According to RPBE-D3//r2SCAN+rVV10, H2S adsorbed on α-cristobalite SiO2(101) with 2.4 OSiMe3 and 2.4 OH per nm² (coverage 0.61 per nm², intact) (remark: not checked against measurements; one of several forms of this termination) has a binding energy to the surface (negative if bound) of -0.43 eV.
According to r2SCAN+rVV10, the reaction [C5H7O2]* + HfCl4 → Cl* + [C5H7O2]HfCl3* at a full inhibitor layer of acetylacetone (enol) (bound by Hacac + OH* → C5H7O2* + H2O; 2.0 per nm²) on a-TiO₂ (4.1 OH/nm²) (1.46 nm² cell) (remark: not checked against measurements; a higher saddle may lie on the way; one patch of a glass that a learned potential made) has a transition-state energy relative to the separated reactants of -0.69 eV and an activation barrier from the adsorbed state of 1.23 eV.
At the DFT-HSE06 level, a peroxide center from intrinsic hole trapping in amorphous InGaZnO₄ (q = +2) (on atoms within a few Å of an O site at the top of the valence band, originally bonded to Zn at 1.97 Å, Ga at 1.99 Å, In at 2.13 Å, Zn at 2.16 Å, Fermi level at the conduction band minimum, against the perfect film) (remark: a learned potential made the glass; not checked against measurements, and a related check on crystals missed; one site in one model) shows a charged-state formation energy (q = +2) of 3.18 eV.
At the optB88-vdW//rev-vdW-DF2 level, the reaction Ru(dmbd)* → Ru(CH3C(CH2)C(CH2)CH2)* + H* on Ru/Si-terminated CsCl-type RuSi(110) (dmbd: 2,3-dimethylbutadiene) (remark: the same calculation in rev-vdW-DF2 missed its lab check; the barrier may be too low, as DFT didn't follow the whole path) shows a forward activation barrier from the adsorbed reactant of 1.15 eV.
According to r2SCAN-D4//PBE0-D3(BJ), the gas-phase reaction Rh(allyl)(CO)2 → Rh(allyl)(CO) + CO (remark: not checked against measurements) has a bond dissociation enthalpy (BDE) at 298 K of 212.9 kJ/mol.
According to ωB97M-V//ωB97X-D3(BJ), gaseous SnF(NH2) (name: amidofluorotin) (remark: not checked against measurements) has an ionization energy without geometry relaxation of 9.86 eV, an adiabatic ionization energy of 9.06 eV, a VEA of 0.22 eV, an adiabatic electron affinity (EA_a) of 0.54 eV and a vertical detachment energy (VDE) of the anion of 1.06 eV.
According to transition-state theory on HSE06-D3(BJ)//r2SCAN+rVV10, the reaction HfCl4 → HfCl3* + Cl* on a-Ta₂O₅ (4.7 OH/nm²) (1.27 nm² cell, gas at 10 Pa) (remark: r2SCAN+rVV10 missed its lab check on sticking probabilities; an unconfirmed saddle; one patch of a glass that a learned potential made; the product can fall back, so it assumes a further step that takes 1 s; the slab has a lower form; with estimated vibrations) has a log₁₀ of the net reaction rate per surface site (s⁻¹) at 150 °C, side reactions ignored of -0.9, a log₁₀ of the net reaction rate per surface site (s⁻¹) at 250 °C, side reactions ignored of -0.9, a log₁₀ of the net reaction rate per surface site (s⁻¹) at 350 °C, side reactions ignored of -0.9 and a log₁₀ of the net reaction rate per surface site (s⁻¹) at 450 °C, side reactions ignored of -0.9.
According to PBEsol on r2SCAN geometries, vacancy-assisted Al migration in Ti₃SiC₂ (P6₃/mmc) (on Si's site, paired with a vacancy of Si) (remark: not checked against measurements; activation energies built on it missed their lab check) has an in-plane migration barrier, (001) plane of 1.06 eV and an E_saddle,max (solute hops) − E_min (solute–vacancy pair) of 1.06 eV.
According to r2SCAN + T-matrix and Boltzmann transport, B substituting for Mg in MgO (magnesium oxide) (Fm3̄m) (neutral, 1 unpaired electron, B relaxed off the site) (remark: this method missed its lab check; leaves out scattering by the defect's spin or reorientation) has a defect concentration for a 10% reduction in lattice thermal conductivity at 300 K of 2.8e+19 per cm³ and a defect concentration for a 50% reduction in lattice thermal conductivity at 300 K of 4.7e+20 per cm³.
According to ωB97X-D3(BJ), the exit-channel complex of the protolysis Hf(CH₃O)₄(g) + HCl(g) → Hf(CH₃O)₃Cl(g) + CH₃OH(g) (singlet) has a r(H–O) for the bond made in the reaction of 0.97 Å and a Mayer bond index of the H-O bond that the reaction creates of 0.94.
According to LAK on r2SCAN geometries, an O atom (bonded to 2 In and 1 Ga; 3.39 Å from the defect) at an O vacancy holding two H (charge +2; as one H on metal and a hydroxyl; the missing O was bonded to 3 In and 1 Zn; nearest metals In at 2.0 Å, In at 2.5 Å, In at 2.6 Å, Zn at 2.6 Å and In at 3.6 Å) in a-InGaZnO (In:Ga:Zn = 5:1:3) (remark: such values missed their lab check; a learned potential made the glass) has a ¹⁷O C_Q of 4.40 MHz.
At the optB88-vdW//rev-vdW-DF2 level, the reaction CHCHCHCHC* + O* → CCHCHCHC* + OH* on Ru(10-11) (remark: the same calculation in rev-vdW-DF2 missed its lab check) shows a ΔE‡ from the separately adsorbed reactants of 1.30 eV.